Computed values

With optB88-vdW//rev-vdW-DF2, we obtain for Ir(C2H4)2(acac)* on Ir(111) (acac: acetylacetonate) (remark: the same calculation in rev-vdW-DF2 missed its lab check) an adsorption energy (negative if bound) of -2.48 eV and a formation energy (against Ir(s), CH4(g), H2O(g) and H2(g)) of 7.76 eV.

With DFT-HSE06, we obtain for interstitial Mn in diamond cubic Si (Fd-3m) (charge +2, spin 5/2, about Td symmetry, nucleus: Si with 4 Si at 2.35 to 2.36 Å, 5.96 Å from the atom with the most spin, mean of 12 alike) (remark: the isotropic part lacks core polarization) a principal ²⁹Si hyperfine value (smallest in size) of -0.21 MHz, a principal ²⁹Si hyperfine value (middle in size) of -0.24 MHz and a principal ²⁹Si hyperfine value (largest in size) of -0.73 MHz.

Calculations on gaseous MnCp(NH2)⁻ (quintet, anion of: amido(cyclopentadienyl)manganese) with B2GP-PLYP-D3(BJ)//ωB97X-D3(BJ) (remark: spin-contaminated) yield an electronic energy of the septet relative to the quintet of 0.14 eV.

With LAK on r2SCAN geometries, we obtain for an O atom (bonded to 2 Ga and 1 Zn; 3.58 Å from the defect) at an O vacancy (charge +2; the missing O was bonded to 2 In and 1 Ga; nearest metals Ga at 2.0 Å, In at 2.0 Å, In at 2.9 Å, In at 3.4 Å and Ga at 3.5 Å) in non-crystalline In–Ga–Zn oxide with [In]:[Ga]:[Zn] = 1:2:1 (remark: such values missed their lab check; a learned potential made the glass; includes a lasting rearrangement of the glass) a quadrupole coupling C_Q of ¹⁷O of 5.44 MHz.

Calculations on a C atom (in C4H12N2Sn; bonded to 3 H and N; C-N 1.44 Å) of the adsorbed product of the step O-Sn(NMe2)3* + H → O-Sn(NMe2)2* + HNMe2 (earlier: Sn(NMe2)4 binds at O-H and loses NMe2 as HNMe2) on OH-terminated α-cristobalite SiO2(101) bearing 4.9 single Si–OH groups per square nanometer (at a coverage of 0.61/nm²) with HSE06 ΔSCF on r2SCAN+rVV10 geometries (remark: not checked against measurements; the product may have lower forms) yield a core-level C 1s binding-energy shift (relative to C bonded to 3 H and N in gaseous Sn(NMe2)4) of 0.58 eV.

Calculations on the reaction MoCl5 → MoCl4* + Cl* at a full inhibitor layer of acetylacetone (enol) (bound by Hacac + OH* → C5H7O2* + H2O; 3.0 per nm²) on monoclinic ZrO2(-111), hydroxylated (4.5 bridging OH per nm²) (1.33 nm² supercell) with rev-vdW-DF2//r2SCAN+rVV10 (remark: not checked against measurements; an unconfirmed saddle; the adsorbed precursor is ionized, so this holds only at about one per cell) yield an activation barrier (from the adsorbed state) of 1.12 eV.

Calculations on MoCl5 adsorbed on a free sheet of graphene (coverage 0.77 per nm², intact) with r2SCAN+rVV10 yield a shortest nonbonded distance from adsorbate Cl to surface C of 3.46 Å and a largest change in Mo-Cl bond length on adsorption of 0.058 Å.

With DFT-HSE06, we obtain for the F_O defect in a-Ga-Zn-O (Ga/Zn = 2/1) (at an O site with original Ga–O bond lengths of 1.89, 1.93 and 1.96 Å, E_F at the CBM, referenced to ½F2 and ½O2) (remark: a learned potential made the glass; not checked against measurements; one site in one model; includes a lasting rearrangement of the glass) a formation energy (charge -1) of -0.48 eV.

With DFT-r2SCAN, we obtain for an In atom (neighbours O at 2.12, 2.16, 2.21, 2.23, 2.28 and 2.28 Å; nearest metal Zn at 3.05 Å; 3.59 Å from the defect) at an O vacancy (charge +1; the missing O was bonded to 2 In and 1 Zn; nearest metals Zn at 1.8 Å, In at 2.2 Å, In at 2.3 Å, Zn at 3.2 Å and Zn at 3.3 Å) in indium zinc oxide (amorphous, 1 In per 3 Zn) (remark: a learned potential made the glass; it may ionize in a larger cell; this form is never the stable one in HSE06) a net s spin on the atom (in its PAW sphere) of 0.002 electrons, a net p spin on the atom (in its PAW sphere) of 0.000 electrons and a net d spin on the atom (in its PAW sphere) of 0.000 electrons.

With r2SCAN+rVV10, we obtain for a single Mo adatom on the Cu_0.75Bi_0.25 top layer of Cu(111) (remark: not checked against measurements; the adatom is metastable, as it's lower once it enters or rearranges the surface; functionals disagree on its spin; the added element's arrangement is assumed) a hopping diffusion barrier in the easiest direction of 0.438 eV and a barrier for exchange with a surface atom of 0.839 eV.

With r2SCAN+rVV10, we obtain for SF6 adsorbed at the bare (110) facet of NiAl (coverage 1.08 per nm², reacted: split into SF3 (on Ni) and 3 × F (on Al), 3 S-F bonds opened) (remark: this method missed its lab check; other products may be lower) a reactive adsorption energy from the gas (negative if exothermic) of -4.29 eV.

With scalar-relativistic r2SCAN, we obtain for an isolated system of one neutral lithium atom and one neutral technetium atom (minimum-energy electronic state among those found) an energy of the next electron configuration found above the lowest (1.4 Å apart) of 0.12 eV, an energy of the next electron configuration found above the lowest (1.5 Å apart) of 0.40 eV, an energy of the next electron configuration found above the lowest (1.6 Å apart) of 0.53 eV, an energy of the next electron configuration found above the lowest (1.8 Å apart) of 0.01 eV, an energy of the next electron configuration found above the lowest (2 Å apart) of 0.36 eV and an energy of the next electron configuration found above the lowest (2.2 Å apart) of 0.25 eV.

With DFT-HSE06, we obtain for Cu on Si's site in zinc-blende SiGe (F-43m) (an ordered alloy, charge 0, spin 1/2, about Cs symmetry, nucleus: Si with 4 Ge at 2.39 to 2.41 Å, 6.04 Å from the atom with the most spin, mean of 2 alike) (remark: not the lowest state that a search found; not HSE06's ground state; probably depends on the cell's size; a mean over unlike nuclei or directions; sensitive to the k-mesh; rough, as it's sensitive to the k-mesh; the isotropic part lacks core polarization) an isotropic ²⁹Si hyperfine coupling a of -9.18 MHz and an axial ²⁹Si hyperfine coupling b (A∥ = a + 2b) of -3.15 MHz.

With DFT-r2SCAN, we obtain for a S-for-O substitution in alpha-Al2O3 (R-3c) (spin-polarized, total moment 0 μB at charge state +2 and 1 μB at charge state +1) (remark: one charge is never the lowest (negative U); a lower electronic state was found; such energies were too low in their lab check) a vertical emission energy if radiative (electron capture at charge +2) of 2.95 eV and a vertical photoionization energy (hole release from charge +2) of 4.20 eV.

With DFT-r2SCAN, we obtain for Mg3Hg (R32) (r2SCAN structure) a mean Fermi velocity of 7.38 ×10⁵ m/s.

Calculations on the reaction Si-C + H2 → Si-H + H-C of one molecule with one Si-C bond in CH2-bridged OSG (SiCOH) with CH2 at 25% of the bridging sites (modeled as Si32C16O48H32) (scission of a representative 1.86 Å bond, with 2 O and 2 C around the attacked silicon and 2 H and 2 Si around the leaving carbon, whose other bonds lie 107°, 110° and 115° from it) with r2SCAN+rVV10 (remark: not checked against measurements; the glass is a bond-switching model) yield an energy of the molecule beside the bond before it reacts (relative to the free gas and the empty glass) of -0.05 eV.

Calculations on the F-43m phase of SiGe with Bi-for-Si substitution at 6.25% of the Si positions (doping level 1.5×10²¹ cm⁻³) (chemically ordered alloy, periodic neutral impurities, r2SCAN lattice of the undoped host, spin-orbit coupling neglected) with HSE06 on r2SCAN geometries (remark: this method missed its lab check; the sampled k-points may miss some valleys) yield a Fermi level above the valence band edge of 1.307 eV, an optical effective mass of the electrons of 0.380 m_e and a unscreened plasma energy of 2.31 eV.

With r2SCAN+rVV10, we obtain for wurtzite GaN with La on 16.7% of the cation sites ((0001) film at +1% biaxial strain, one quasi-random Ga40La8N48 cell) a mean Born effective charge of Ga (perpendicular to c) of 2.71 e, a mean Born effective charge of Ga (along c) of 2.78 e, a mean Born effective charge of La (perpendicular to c) of 3.85 e, a mean Born effective charge of La (along c) of 4.08 e, a mean Born effective charge of N (perpendicular to c) of -2.90 e and a mean Born effective charge of N (along c) of -3.00 e.

With DLPNO-CCSD(T)/CBS//B3LYP-D4 plus ωB97M-V/SMD solvation, we obtain for the aqueous cleavage of the Si-O bond of Si(OH)3-OCH3 (a cluster model of deposited SiO2) by OH⁻ (3 extra explicit H2O, [etchant] = 1 M, associative pathway) (remark: this method missed its lab check; the change with temperature is unreliable) a log10 of the Eyring rate per bond in s⁻¹ (80 °C, 1 mol/L of etchant) of 4.9.

Calculations on an In atom (neighbours O at 2.09, 2.12, 2.21, 2.23 and 2.26 Å; H at 2.04 Å; nearest metal Ga at 3.01 Å; 2.04 Å from the defect) at interstitial H (charge 0; as H on metal; nearest metals Zn at 1.8 Å, In at 2.0 Å, Zn at 3.1 Å, In at 3.1 Å and Zn at 3.1 Å) in non-crystalline In–Ga–Zn oxide with [In]:[Ga]:[Zn] = 4:2:3 with HSE06 on r2SCAN geometries (remark: a learned potential made the glass; the structure isn't a minimum in HSE06; this form is never the stable one in HSE06) yield a net s spin on the atom (in its PAW sphere) of -0.002 electrons, a net p spin on the atom (in its PAW sphere) of 0.015 electrons and a net d spin on the atom (in its PAW sphere) of 0.017 electrons.

With DFT-HSE06, we obtain for a B-for-Ge substitution in rhombohedral GeTe a distance from the B atom to its nearest neighbour, Te (charge +1) of 2.19 Å, a displacement of the B atom from the lattice site (charge +1) of 1.10 Å, a distance from the B atom to its nearest neighbour, Te (charge 0) of 2.25 Å, a displacement of the B atom from the lattice site (charge 0) of 0.85 Å, a distance from the B atom to its nearest neighbour, Te (charge -1) of 2.40 Å and a displacement of the B atom from the lattice site (charge -1) of 0.45 Å.

Calculations on the reaction BH3(g) → BH2* + H* (dissociative adsorption; BH2 goes to the Ge rest atom and H to the Ge adatom) at an adatom and the nearest rest atom (bare Ge and bare Ge) on clean Ge(111)-2×2 adatom surface (1.66 nm² surface cell) with r2SCAN+rVV10 (remark: not checked against measurements; other bonds change too) yield a reaction energy (from the separated reactants to the product) of -0.66 eV.

Calculations on the N_O defect in a-In-Zn-O (In/Zn = 5/1) (O site, first coordination shell in the undefected structure: 3 In at 2.09, 2.14, 2.19 Å) with DD-PBE0 (remark: a learned potential made the glass; not checked against measurements, and a related check on crystals missed; a single hole may be bound too weakly; one site in one model) yield a transition level below conduction band (+1/0) of -0.06 eV, a transition level below conduction band (0/-1) of 0.28 eV, a transition level above valence band (+1/0) of 2.53 eV and a transition level above valence band (0/-1) of 2.19 eV.

With LAK + Boltzmann transport with a constant mean free path, we obtain for ScNiGa2 (Cmcm) (structure optimized with r2SCAN, axes chosen so that b > c > a) (remark: the same calculation in r2SCAN missed its lab check) an ordinary weak-field Hall coefficient at 295 K (negative if electron-like) (field along a) of 1.42 ×10⁻¹⁰ m³/C, an ordinary weak-field Hall coefficient at 295 K (negative if electron-like) (field along b) of 6.04 ×10⁻¹⁰ m³/C, an ordinary weak-field Hall coefficient at 295 K (negative if electron-like) (field along c) of 2.65 ×10⁻¹⁰ m³/C and an ordinary weak-field Hall coefficient at 295 K (negative if electron-like) (averaged over directions) of 3.37 ×10⁻¹⁰ m³/C.